First-principles data

Q: What does DFT (r2SCAN) give for HfCo2Ir (space group P4/mmm)?
A: The Fermi-level density of states is 0.66 per eV per atom.

Q: What does DFT (r2SCAN) give for tetragonal VFe$_{4}$Al$_{3}$ (space group P4/mmm, tetragonal)?
A: The Fermi-level density of states is 0.43 per eV per atom.

Q: What does DFT (r2SCAN) give for orthorhombic Hf$_{6}$Fe$_{5}$Co (space group Immm, orthorhombic)?
A: The Fermi-level density of states is 0.33 per eV per atom.

Q: What does DFT (r2SCAN) give for Y2Ni7 (space group R-3m)?
A: The Fermi-level density of states is 0.76 per eV per atom.

Task: estimate the DFT (r2SCAN) result for VSb2 (space group C2/m).
Answer: Fermi-level density of states 0.20 per eV per atom

Task: estimate the DFT (r2SCAN) result for rhombohedral Co$_{3}$Mn$_{3}$S$_{8}$ (space group R-3m, rhombohedral).
Answer: Fermi-level density of states 0.30 per eV per atom

Task: estimate the DFT (r2SCAN) result for EuTa6O16 (space group Amm2).
Answer: Fermi-level density of states 0.19 per eV per atom

Task: estimate the DFT (r2SCAN) result for tetragonal SrRhZnGe$_{2}$ (space group I-4m2, tetragonal).
Answer: Fermi-level density of states 0.51 per eV per atom

Q: What does r2SCAN+rVV10 give for orthorhombic CaIn$_{5}$Bi$_{2}$ (space group Pbam, orthorhombic)?
A: The Fermi-level density of states is 0.33 per eV per atom.

Q: What does DFT (r2SCAN) give for ScZrPd6 (space group P4/mmm)?
A: The Fermi-level density of states is 0.21 per eV per atom.

Task: estimate the r2SCAN+rVV10 result for orthorhombic Ba$_{2}$GaZrTe$_{5}$ (space group Cmc2$_{1}$, orthorhombic).
Answer: Fermi-level density of states 0.32 per eV per atom

Task: estimate the DFT (r2SCAN) result for tetragonal SrNiPdAs$_{2}$ (space group P4/nmm, tetragonal).
Answer: Fermi-level density of states 0.56 per eV per atom

Task: estimate the DFT (r2SCAN) result for Sc4NiAg3 (space group P4/mmm).
Answer: Fermi-level density of states 0.72 per eV per atom

Q: What does r2SCAN+U give for monoclinic CrReO$_{4}$ (space group C2/m, monoclinic)?
A: The Fermi-level density of states is 0.081 per eV per atom.

Q: What does DFT (r2SCAN) give for tetragonal Ba$_{2}$Mg$_{3}$AgGe$_{4}$ (space group P-4m2, tetragonal)?
A: The Fermi-level density of states is 0.38 per eV per atom.

Q: What does DFT (r2SCAN) give for orthorhombic NbCuGaAl (space group Pmmm, orthorhombic)?
A: The Fermi-level density of states is 0.22 per eV per atom.

Task: estimate the DFT (r2SCAN) result for orthorhombic YFe$_{5}$Al (space group Pnma, orthorhombic).
Answer: Fermi-level density of states 0.52 per eV per atom

Q: What does DFT (r2SCAN) give for tetragonal Ca$_{2}$Ni$_{3}$PtSn$_{4}$ (space group P-4m2, tetragonal)?
A: The Fermi-level density of states is 0.49 per eV per atom.

Q: What does DFT (r2SCAN) give for tetragonal Y$_{2}$CoGa$_{8}$ (space group P4/mmm, tetragonal)?
A: The Fermi-level density of states is 0.33 per eV per atom.

Task: estimate the DFT (r2SCAN) result for tetragonal Pd$_{3}$PtAu$_{4}$ (space group I4/mmm, tetragonal).
Answer: Fermi-level density of states 0.52 per eV per atom

Q: What does r2SCAN+rVV10 give for AmSb (space group Fm-3m)?
A: The Fermi-level density of states is 1.18 per eV per atom.

Q: What does DFT (r2SCAN) give for ZrTi7Ni5 (space group Imm2)?
A: The Fermi-level density of states is 1.14 per eV per atom.

Task: estimate the DFT (r2SCAN) result for tetragonal ScCoAs$_{2}$ (space group P4/nmm, tetragonal).
Answer: Fermi-level density of states 0.56 per eV per atom

Q: What does DFT (r2SCAN) give for orthorhombic LaIrAl$_{4}$ (space group Cmcm, orthorhombic)?
A: The Fermi-level density of states is 0.33 per eV per atom.

Task: estimate the DFT (r2SCAN) result for tetragonal Pt$_{12}$Cu$_{3}$Ga (space group P4/mmm, tetragonal).
Answer: Fermi-level density of states 0.80 per eV per atom

Task: estimate the DFT (r2SCAN) result for tetragonal LaMgNiSi$_{2}$ (space group I-4m2, tetragonal).
Answer: Fermi-level density of states 0.30 per eV per atom

Q: What does DFT (r2SCAN) give for tetragonal AgIn$_{4}$Ga (space group I4/mcm, tetragonal)?
A: The Fermi-level density of states is 0.37 per eV per atom.

Task: estimate the DFT (r2SCAN) result for RuPd3Pt4 (space group I4/mmm).
Answer: Fermi-level density of states 1.34 per eV per atom

Task: estimate the DFT (r2SCAN) result for triclinic Pd$_{13}$Sn$_{2}$ (space group P-1, triclinic).
Answer: Fermi-level density of states 0.76 per eV per atom

Task: estimate the DFT (r2SCAN) result for trigonal AgPtAsO$_{6}$ (space group P-31c, trigonal).
Answer: Fermi-level density of states 0.28 per eV per atom

Task: estimate the DFT (r2SCAN) result for cubic NbMnRuSi (space group F-43m, cubic).
Answer: Fermi-level density of states 0.056 per eV per atom

Task: estimate the r2SCAN+rVV10 result for rhombohedral Na$_{4}$Y$_{3}$PaSe$_{8}$ (space group R-3m, rhombohedral).
Answer: Fermi-level density of states 0.33 per eV per atom